| Compound | Symmetry | System | Theory | out-of-plane strain ε<sub>⊥</sub> for the (0001) orientation [%] |
|---|---|---|---|---|
| CdHg2S2Se | R3m | -0.75% biaxial strain in the (0001) plane | DFT (r2SCAN) | 0.687 |
| TaSiC<sub>2</sub> | P3m1 | +0.8% biaxial strain in the (0001) plane | DFT (r2SCAN) | -0.538 |
| GaZn<sub>2</sub>Y<sub>3</sub> | P-3m1 | +0.8% biaxial strain in the (0001) plane | DFT (r2SCAN) | -0.327 |
| WSSe | P-6m2 | -1% biaxial strain in the (0001) plane | r2SCAN+D3(BJ) | 0.381 |
| Fe3Co2 | P-3m1 | -1.5% biaxial strain in the (0001) plane | DFT-PBEsol | 1.202 |
| 3R-tantalum carbosulfide | R-3m | +1% biaxial strain in the (0001) plane | r2SCAN+D3(BJ) | -0.714 |
| PtNiF2 | R-3m | +2.4% biaxial strain in the (0001) plane | r2SCAN+rVV10 | -1.485 |
| Ru<sub>5</sub>W<sub>2</sub> | R-3m | +1.2% biaxial strain in the (0001) plane | DFT (r2SCAN) | -0.754 |
| ZnSnSSe | P63mc | -1% biaxial strain in the (0001) plane | r2SCAN+rVV10 | 0.840 |
| ordered Hg<sub>0.25</sub>Zn<sub>0.75</sub>S | P3m1 | -2% biaxial strain in the (0001) plane | DFT (r2SCAN) | 1.355 |
| D019 SnTi<sub>3</sub> | - | -2% biaxial strain in the (0001) plane | DFT (r2SCAN) | 1.209 |
| Hf3Zr2VN6 | P3m1 | +1% biaxial strain in the (0001) plane | DFT (r2SCAN) | -0.480 |
| TiZrHfSe<sub>6</sub> | P312 | +1.5% biaxial strain in the (0001) plane | HSE06+D3 | -0.621 |
| Ba2PtCu | R3m | -0.75% biaxial strain in the (0001) plane | DFT (r2SCAN) | 0.357 |
| ZnCd<sub>5</sub>SSe<sub>5</sub> | P3m1 | -3% biaxial strain in the (0001) plane | hybrid DFT (HSE06) | 2.422 |
| GaCrCo<sub>2</sub>O<sub>6</sub> | R3 | +1.6% biaxial strain in the (0001) plane | DFT-PBEsol | -1.700 |
| PtSSe | P3m1 | +1.5% biaxial strain in the (0001) plane | r2SCAN+rVV10 | -3.361 |
| InB7P6As2 | P3m1 | +1.6% biaxial strain in the (0001) plane | r2SCAN+D3(BJ) | -0.185 |
| Pd<sub>5</sub>Co | P-6m2 | -0.8% biaxial strain in the (0001) plane | DFT-PBEsol | 0.700 |
| PdPt<sub>2</sub>La<sub>3</sub>Mg<sub>3</sub> | P-62m | +0.5% biaxial strain in the (0001) plane | DFT (r2SCAN) | -0.573 |
| VMoTe<sub>4</sub> | P-3m1 | +1% biaxial strain in the (0001) plane | r2SCAN+rVV10 | -0.550 |
| In<sub>2</sub>ScYN<sub>4</sub> | R3m | +1% biaxial strain in the (0001) plane | DFT (r2SCAN) | -0.520 |
| Pt<sub>2</sub>LaSrP<sub>2</sub> | P-3m1 | +2% biaxial strain in the (0001) plane | DFT (r2SCAN) | -1.376 |
| ordered Cu<sub>5</sub>Al<sub>0.5</sub>In<sub>0.5</sub> | P-62m | -1% biaxial strain in the (0001) plane | DFT (r2SCAN) | 0.654 |
| V7Cr6 | R-3m | +4.5% biaxial strain in the (0001) plane | DFT (r2SCAN) | -4.679 |
| nickeline (NiAs) | P63/mmc | +2.25% biaxial strain in the (0001) plane | DFT (r2SCAN) | -1.838 |
| Na2Hg2CaBi2 | R-3m | +2% biaxial strain in the (0001) plane | DFT (r2SCAN) | -1.296 |
| Hg<sub>2</sub>Cd<sub>2</sub>STe<sub>3</sub> | P3m1 | +1% biaxial strain in the (0001) plane | DFT (r2SCAN) | -0.771 |
| Al<sub>6</sub>In<sub>2</sub>Sb<sub>5</sub>As<sub>3</sub> | P3m1 | -1.5% biaxial strain in the (0001) plane | DFT (r2SCAN) | 0.693 |
| BeNaKGeCl<sub>6</sub> | R3 | -1% biaxial strain in the (0001) plane | hybrid DFT (HSE06) | 1.456 |
| ordered Sn<sub>0.4</sub>Si<sub>0.2</sub>Ge<sub>0.4</sub> | R3m | -2.4% biaxial strain in the (0001) plane | DFT (r2SCAN) | 1.260 |
| LaFCl<sub>2</sub> | P6<sub>3</sub>/mmc | +1.6% biaxial strain in the (0001) plane | HSE06+D3 | -1.113 |